Simulation summary

When CH₃C(CH)O on Ir(111) is calculated with rev-vdW-DF2, the closest C(ads)–Ir(surf) contact is 2.11 Å, the closest O(ads)–Ir(surf) contact is 2.08 Å, the longest C–H bond in the adsorbed species is 1.10 Å, the maximum C-C bond length within the adsorbate is 1.50 Å and the C-O bond length of the adsorbed species is 1.27 Å.